Within B2GP-PLYP-D3(BJ)//ωB97X-D3(BJ), the gas-phase dissociative electron attachment e⁻ + Ta(NtBu)(OH)2 → Ta(OH)2⁻ + NtBu (remark: not checked against measurements; spin-contaminated) is found to have a thermochemical threshold energy at 0 K of 5.62 eV.

the dissociation of adsorbed CHNH to adsorbed HCN and H on Sc/Si-terminated ScSi(010) (unit cell with c < a < b) was studied in harmonic transition-state theory on RPBE//rev-vdW-DF2, where its log10 of the forward rate constant in s⁻¹ (200 °C) equals 0.7, its log10 of the forward rate constant in s⁻¹ (300 °C) equals 2.9, its log10 of the forward rate constant in s⁻¹ (400 °C) equals 4.5 and its log10 of the backward rate constant in s⁻¹ (300 °C, per site at unit coverages) equals -0.1.

Within RPBE on r²SCAN geometries, vacancy-mediated Mo diffusion in Ru-Al compound RuAl (space group Pm-3m) (replacing aluminum, paired with a vacancy on the Al sublattice, rich limits from elemental solids or vacancy formation energy falling to zero, secondary compounds ignored) (remark: the same calculation in r2SCAN missed its lab check; the vacancy wasn't relaxed in its final electronic state; diffusion in real samples may be far faster) is found to have an activation energy of diffusion with equilibrium vacancies (Ru-rich) of 5.97 eV and an activation energy of diffusion with equilibrium vacancies (Al-rich) of 7.24 eV.

Within r²SCAN+rVV10, polar orthorhombic (Pca21) Hf0.5Zr0.5O2 with Er on 6.25% of the cation sites and compensating vacancies on 1.56% of the O sites ((111) film at 0% biaxial strain, one quasi-random Hf15Zr15Er2O63 cell) is found to have an effective coordination number of O of 3.4 and a mean bond length of O of 2.140 Å.